DFT results

Calculations on the reaction Ga(OH)2* + F* + H2O(g) → Ga(OH)3* + HF(g) at a top Ga atom (originally bonded to 3 F and 2 O) on (010) surface of fluorinated β-Ga2O3, 11.6 F atoms/nm² (1.37 nm² surface cell) with ωB97M-V//r2SCAN+rVV10 (remark: not checked against measurements; a state may be metastable; the surface is metastable, as it has a lower form) yield a ΔE of ligand uptake of 0.12 eV.
With rev-vdW-DF2, we obtain for CH3NH2 adsorbed on Al/Co-terminated CoAl(110) a shortest N–Co bond length between adsorbate and surface of 2.07 angstrom, an adsorbate C–H bond length of 1.10 angstrom, an adsorbate C–N bond length of 1.49 angstrom and an adsorbate N–H bond length of 1.03 angstrom.
With PBEsol, we obtain for In-substituted wurtzite AlN (33.3% cation-site substitution) ((0001) growth plane, 0% biaxial strain, disorder represented by a single quasi-random Al32In16N48 supercell) (remark: not checked against measurements) an a of 3.246 angstrom and a cell parameter c of 5.237 angstrom.
Calculations on the reaction Ge2H5* → GeH* + GeH4(g) (elimination from an adsorbed fragment; the group's GeH3 leaves with one of its own H atoms) at two bonded surface atoms (Si-Ge2H5 and Si-H) on H/Si(110) surface, H-covered everywhere but the reaction site (1.25 nm² surface cell) with ωB97M-V//r2SCAN+rVV10 with a CCSD(T) cluster correction (remark: not checked against measurements) yield an E_act of 1.69 eV, a backward barrier from the adsorbed products of 0.24 eV and an overall kinetic barrier for reaction and desorption (largest cumulative climb between any state and a later one) of 1.83 eV.
With ωB97M-V//ωB97X-D3(BJ), we obtain for gaseous SeO2(OH)⁺ (cation of: hydroxodioxoselenium) a lowest-energy spin multiplicity of 1.
Calculations on a 4-layer stack of BN in Ab Bc Cb Bc stacking (stacking sequence read from the bottom up, capital letters denote anions) with r2SCAN+rVV10 (remark: not checked against measurements) yield an E_VBM(K) − E_vac (top side) of -5.973 eV, a share of the VBM partial charge density in layer 1 from the bottom of 100 %, a share of the VBM partial charge density in layer 2 from the bottom of 0.00 %, a share of the VBM partial charge density in layer 3 from the bottom of 0.00 %, a share of the VBM partial charge density in layer 4 from the bottom of 0.00 % and a M-valley conduction band edge Ec relative to the vacuum level on the upper side of -1.213 eV.
With transition-state theory on rev-vdW-DF2//r2SCAN+rVV10, we obtain for the reaction FC6H4NH2 → C6H5FN* + H* (by N-H scission) on clean (111) surface of copper (0.88 nm² supercell, gas pressure 10 Pa) (remark: this method missed its lab check on sticking probabilities; assumes that the H is carried off) a log10 of the net turnover frequency in s⁻¹ at 150 °C, neglecting competing reactions of -6.8, a log10 of the net turnover frequency in s⁻¹ at 250 °C, neglecting competing reactions of -5.6, a log10 of the net turnover frequency in s⁻¹ at 350 °C, neglecting competing reactions of -4.7 and a log10 of the net turnover frequency in s⁻¹ at 450 °C, neglecting competing reactions of -4.0.
Calculations on the cleavage of the Ge–H bond in Ge(OH)3-H by aqueous HF (3 additional explicit waters, etchant concentration 1 mol/L, associative mechanism, alternative to the lowest-energy path located) with ωB97M-V/SMD//B3LYP-D4 (remark: this method missed its lab check; ωB97M-V's barriers for Ge and SiGe are far above those from measured etch rates) yield a Gibbs free energy barrier at 25 °C (largest rise from the reactants or any preceding minimum) of 128.1 kJ/mol.